Simulation summary

| crystal | space group | system | method | remark | result |
|---|---|---|---|---|---|
| Hf4Zr2C5 | R-3m | - | GGA-PBEsol | - | electronic DOS in a window of about ±0.4 eV centered on the Fermi energy 0.370 states/eV per atom |
| SrZn3 | R-3m | (11-20) surface, 8.6 Å film | GGA-PBEsol | - | work function Φ 3.57 eV |
| (11-20) SrCuP surface | P-6m2 | film thickness 18.2 Å | r²SCAN | - | mean nearest-neighbour distance 2.559 Å; slab thickness d between the centres of the outermost atoms 16.49 Å; shortest nearest-neighbor distance 2.215 Å |
| (0001) Co2CuSn4 surface | R-3m | film thickness 8.7 Å | HSE | - | electronic DOS in a window of about ±0.2 eV centered on the Fermi energy 0.396 states/eV per atom |
| (100) Mg7In2Ga2 surface | C2/m | film thickness 6.8 Å | WC | - | work function Φ 3.46 eV |
| TiZn | P4/mmm | (101) surface, 13.5 Å film | r²SCAN | - | mean nearest-neighbour distance 2.731 Å; slab thickness d between the centres of the outermost atoms 11.31 Å; shortest nearest-neighbor distance 2.724 Å |
| Ru6TaMo5Ni4 | Fmm2 | - | r2SCAN+rVV10 | - | electronic DOS in a window of about ±0.4 eV centered on the Fermi energy 0.806 states/eV per atom |
| Bi2Sb2Se3Te3 | C2/m | neutral Sb vacancy, 30-atom cell | PBEsol+D3(BJ) | doubtful | cell spin magnetic moment 0.005 μ_B; highest spin moment of any atom 0.000 μ_B |